Simulation summary

compound	space group	method	remark	result	observed
monoclinic Fe2Co2Ni3Au5	Cm, No. 8	GGA-PBEsol	-	ρ 14.30 g/cm^3; mean distance to the closest neighbouring atom 2.520 Å; a 7.126 Å; cell length b 7.862 Å; lattice constant c 6.029 Å; interaxial angle β in the conventional cell 107.1 °	-
orthorhombic Ca2C3	Pnnm, No. 58	HSE	-	ρ 2.249 g/cm^3; mean distance to the closest neighbouring atom 1.790 Å; a 5.526 Å; cell length b 7.022 Å; lattice constant c 4.421 Å; Ca–neighbour distance averaged over the 5 closest atoms 2.547 Å	-
monoclinic Ba2In2O5	C2/m, No. 12	HSE	-	ρ 6.263 g/cm^3; mean distance to the closest neighbouring atom 2.197 Å; a 11.88 Å; cell length b 4.318 Å; lattice constant c 6.370 Å; interaxial angle β in the conventional cell 108.5 °	-
monoclinic MgHgZn6SeSTe6	Cm, No. 8	HSE	-	ρ 5.495 g/cm^3; mean distance to the closest neighbouring atom 2.577 Å; a 28.18 Å; cell length b 4.313 Å; lattice constant c 7.458 Å; interaxial angle β in the conventional cell 95.04 °	-
orthorhombic Ti4Ag5Au	Amm2, No. 38	r²SCAN	-	ρ 8.979 g/cm^3; mean distance to the closest neighbouring atom 2.798 Å; a 4.814 Å; cell length b 4.813 Å; lattice constant c 14.81 Å; Au–neighbour distance averaged over the 10 closest atoms 2.850 Å	-
cubic Nb6PtAl	Pm-3, No. 200	r²SCAN	-	ρ 9.358 g/cm^3; mean distance to the closest neighbouring atom 2.646 Å; a 5.172 Å; Nb–neighbour distance averaged over the 14 closest atoms 3.005 Å	-
tetragonal Sr2La6Li3Mg	I4mm, No. 107	r²SCAN	-	ρ 4.088 g/cm^3; mean distance to the closest neighbouring atom 3.459 Å; a 5.593 Å; lattice constant c 27.37 Å; Mg–neighbour distance averaged over the 13 closest atoms 3.602 Å; Li–neighbour distance averaged over the 13 closest atoms 3.593 Å	-
orthorhombic La2Fe4AsPN2	Amm2, No. 38	r²SCAN	-	ρ 6.928 g/cm^3; mean distance to the closest neighbouring atom 2.196 Å; a 7.311 Å; cell length b 3.730 Å; lattice constant c 11.16 Å; P–neighbour distance averaged over the 6 closest atoms 2.400 Å	-
orthorhombic AgPSe	Pnma, No. 62	r²SCAN	-	ρ 5.308 g/cm^3; mean distance to the closest neighbouring atom 2.290 Å; a 12.41 Å; cell length b 3.650 Å; lattice constant c 6.016 Å; Ag–neighbour distance averaged over the 4 closest atoms 2.617 Å	-
orthorhombic Fr2NiHF3	Fmm2, No. 42	HSE	-	ρ 5.218 g/cm^3; mean distance to the closest neighbouring atom 2.104 Å; a 8.247 Å; cell length b 9.433 Å; lattice constant c 9.208 Å; mean nearest-neighbour distance of H 1.480 Å	-
monoclinic HgGePAs	Cc, No. 9	GGA-PBEsol	-	ρ 6.634 g/cm^3; mean distance to the closest neighbouring atom 2.420 Å; a 8.244 Å; cell length b 8.252 Å; lattice constant c 6.893 Å; interaxial angle β in the conventional cell 126.0 °	-
La2Pt2Mg	P4/mbm	r²SCAN	-	ρ 9.286 g/cm^3; mean distance to the closest neighbouring atom 2.979 Å; a 7.842 Å; lattice constant c 4.026 Å; Mg–neighbour distance averaged over the 4 closest atoms 3.045 Å	-
cubic Mn4AlZn3	Im-3m, No. 229	GGA-PBEsol	-	ρ 7.283 g/cm^3; mean distance to the closest neighbouring atom 2.540 Å; a 5.867 Å; Al–neighbour distance averaged over the 8 closest atoms 2.540 Å; Zn–neighbour distance averaged over the 8 closest atoms 2.540 Å	-
cubic Ta3NbNi16Al4	P-43m, No. 215	r²SCAN	-	ρ 9.603 g/cm^3; mean distance to the closest neighbouring atom 2.472 Å; a 6.627 Å; Nb–neighbour distance averaged over the 16 closest atoms 2.785 Å; Ta–neighbour distance averaged over the 16 closest atoms 2.776 Å	-
hexagonal ScZrS3	P-6c2, No. 188	r²SCAN	-	ρ 3.518 g/cm^3; mean distance to the closest neighbouring atom 2.593 Å; a 6.354 Å; lattice constant c 6.274 Å; S–neighbour distance averaged over the 4 closest atoms 2.595 Å	-
MoPd3Se8	R-3	r²SCAN	doubtful: a missing or small moment may come from starting with too little spin, or none	ρ 7.298 g/cm^3; mean distance to the closest neighbouring atom 2.510 Å; a 8.792 Å; lattice constant c 10.68 Å; Mo–neighbour distance averaged over the 6 closest atoms 2.507 Å	-
monoclinic SrPb2B3P3O15	C2, No. 5	HSE	-	ρ 5.054 g/cm^3; mean distance to the closest neighbouring atom 1.613 Å; a 11.99 Å; cell length b 6.920 Å; lattice constant c 6.871 Å; interaxial angle β in the conventional cell 90.03 °	-
monoclinic Sr3Zn6Al3Si2Ge	C2, No. 5	r²SCAN	-	ρ 4.849 g/cm^3; mean distance to the closest neighbouring atom 2.682 Å; a 5.974 Å; cell length b 11.05 Å; lattice constant c 9.412 Å; interaxial angle β in the conventional cell 107.5 °	-
triclinic ordered SiTe1.5S0.5	P1, No. 1	r²SCAN+D3(BJ)	-	ρ 3.948 g/cm^3; mean distance to the closest neighbouring atom 2.334 Å; S–neighbour distance averaged over the 2 closest atoms 2.152 Å; Te–neighbour distance averaged over the 2 closest atoms 2.516 Å	-
cubic Hf3ZrCo4Ni4Zn4	P-43m, No. 215	r²SCAN	-	ρ 10.50 g/cm^3; mean distance to the closest neighbouring atom 2.588 Å; a 5.990 Å; Zr–neighbour distance averaged over the 8 closest atoms 2.606 Å; Hf–neighbour distance averaged over the 8 closest atoms 2.590 Å	-
monoclinic Sn2PtSe4S2	C2/m, No. 12	HSE06+D3	-	ρ 6.191 g/cm^3; mean distance to the closest neighbouring atom 2.522 Å; a 14.01 Å; cell length b 3.705 Å; lattice constant c 8.733 Å; interaxial angle β in the conventional cell 105.9 °	-
monoclinic Ta2WTe4S2	Cm, No. 8	r²SCAN+D3(BJ)	-	ρ 8.534 g/cm^3; mean distance to the closest neighbouring atom 2.564 Å; a 14.55 Å; cell length b 3.528 Å; lattice constant c 9.512 Å; interaxial angle β in the conventional cell 116.8 °	-
Al4Zr4Te3Se	I4mm	r²SCAN	-	ρ 5.733 g/cm^3; mean distance to the closest neighbouring atom 2.739 Å; a 6.467 Å; lattice constant c 12.95 Å; Te–neighbour distance averaged over the 9 closest atoms 3.084 Å; Se–neighbour distance averaged over the 9 closest atoms 3.045 Å	-
orthorhombic Y3Cu3AlIn2	Amm2, No. 38	r²SCAN	-	ρ 6.488 g/cm^3; mean distance to the closest neighbouring atom 2.762 Å; a 3.918 Å; cell length b 12.80 Å; lattice constant c 7.290 Å; In–neighbour distance averaged over the 12 closest atoms 3.085 Å	-
monoclinic AlTaO4	P2_1, No. 4	r²SCAN	-	ρ 7.659 g/cm^3; mean distance to the closest neighbouring atom 1.904 Å; a 4.903 Å; cell length b 4.728 Å; lattice constant c 5.123 Å; interaxial angle β in the conventional cell 96.89 °	AlTaO4 (alumotantite, Pbcn): density = 7.47 g/cm³
monoclinic IrRhCo10Ni2	Pm, No. 6	GGA-PBEsol	-	ρ 10.72 g/cm^3; mean distance to the closest neighbouring atom 2.442 Å; a 4.364 Å; cell length b 2.522 Å; lattice constant c 14.18 Å; interaxial angle β in the conventional cell 95.98 °	-
rhombohedral NbW2B6	R-3m, No. 166	r²SCAN	-	ρ 10.84 g/cm^3; mean distance to the closest neighbouring atom 1.948 Å; a 5.302 Å; lattice constant c 9.923 Å; Nb–neighbour distance averaged over the 12 closest atoms 2.430 Å; W–neighbour distance averaged over the 12 closest atoms 2.419 Å	-
hexagonal CaSe	P6_3/mmc, No. 194	HSE	-	ρ 3.078 g/cm^3; mean distance to the closest neighbouring atom 2.899 Å; Ca–neighbour distance averaged over the 4 closest atoms 2.910 Å	CaSe (cubic, Fm-3m): density = 3.8 g/cm³ (298 K)
Ti4TaNb3Te4	I4mm	r²SCAN+D3(BJ)	-	ρ 7.668 g/cm^3; mean distance to the closest neighbouring atom 2.822 Å; a 4.893 Å; lattice constant c 21.01 Å; Nb–neighbour distance averaged over the 14 closest atoms 3.069 Å; Ta–neighbour distance averaged over the 14 closest atoms 3.068 Å	-
orthorhombic Co2NiPt2	Amm2, No. 38	r²SCAN	-	ρ 14.70 g/cm^3; mean distance to the closest neighbouring atom 2.583 Å; a 3.702 Å; cell length b 3.711 Å; lattice constant c 18.63 Å; Pt–neighbour distance averaged over the 12 closest atoms 2.650 Å	-
monoclinic Sr4SiGe3F4	Pm, No. 6	HSE	-	ρ 4.475 g/cm^3; mean distance to the closest neighbouring atom 2.512 Å; a 7.034 Å; cell length b 4.062 Å; lattice constant c 9.042 Å; interaxial angle β in the conventional cell 105.0 °	-
monoclinic ZrTiB	Cm, No. 8	r²SCAN	-	ρ 5.504 g/cm^3; mean distance to the closest neighbouring atom 2.228 Å; a 12.11 Å; cell length b 3.153 Å; lattice constant c 4.820 Å; interaxial angle β in the conventional cell 100.6 °	-